DFT results

QSGW gives rhombohedral TlAsF$_{6}$ (#148) ((11-20) plane strained biaxially by +3%) a theoretical E$_{g}$ (direct) of 9.949 eV.